Computed values

ordered Hf₀.₂₅Ti₀.₇₅Si (space group P2₁/m), P21/m-ordered, unlike-pair fraction 40%; LAK (remark: doubtful: it includes the strain energy of another functional's geometry); energy relative to the P21/m order with 30% unlike pairs: -1.555 meV/atom